Q: What does HSE06 hybrid DFT give for orthorhombic CsBeSbSe3 in Cmc2_1?
A: The calculated E_gap is 1.20 eV.

Task: estimate the r2SCAN meta-GGA result for rhombohedral PrAg4Zn in R3m (remark: 4f levels left out).
Answer: calculated E_gap 0.00 eV